Simulation summary

Crystal	Symmetry	System	Method	Remark	Result
tetragonal Co3CuAl2	P4mm	neutral missing Al atom (next to 4 Al, 6 Co and 4 Cu), 24-atom cell	MS0	doubtful	total spin moment ms of the cell 16.88 μB
Nb2Mo3N5	P-6m2	C substituting for N (site 3 of 3), 1 in 20	r2SCAN+SOC	-	density of states within about 0.4 eV of the Fermi energy 0.418 states/eV per atom
trigonal BaSr(10-10) surface	P-3m1	14.7 Å film	DFT-LDA	-	calculated band gap 0.00 eV
trigonal GeBi4Te7	P-3m1	Si dopant on a Te site (site 2 of 4), 1 in 21	HSE	doubtful: it includes the strain energy of another functional's geometry	substitution energy E_sub 2.75 eV
MnIr2Al4	-	film with its surfaces parallel to the (0001) planes, about 13 Å thick (on the ordered crystal's own axes), with In for the outermost Al	r²SCAN	-	calculated band gap 0.00 eV
triclinic Pb3Sn2HgSe6	P-1	-	GGA-PBEsol	-	lattice parameter a 4.237 Å; lattice parameter b 8.441 Å; lattice parameter c 9.464 Å
monoclinic Ba2GeP2	P21/c	-	PET-MAD-S 1.6 (machine-learned potential)	-	ΔHf -1.05 eV atom⁻¹
monoclinic Ta2NbW3	C2/m	Hf dopant on a Ta site (site 2 of 3), 1 in 12	DFT-LDA	doubtful: it includes the strain energy of another functional's geometry	substitution energy E_sub 0.58 eV
orthorhombic Ga2BN2P(1 0 0) surface	Imm2	9.6 Å film	r²SCAN	-	calculated band gap 1.93 eV
orthorhombic In2PSb	Ima2	neutral missing In atom (next to 2 P and 2 Sb), 32-atom cell	r²SCAN	-	average displacement of first-nearest-neighbor atoms away from the defect site -0.279 Å; maximum host-atom displacement Δr_max 0.660 Å
orthorhombic Ta3V2Mo3(0 1 0) surface	Immm	11.2 Å film	r2SCAN+SOC	-	calculated band gap 0.00 eV
AgGa2Se4	I-4	Al substituting for Ga (site 1 of 2), 1 in 10	GGA-PBEsol	-	lattice parameter a 5.573 Å; lattice parameter c 10.84 Å; average of the 4 shortest interatomic distances from the doping site 2.403 Å; volume change per atom 0.186 %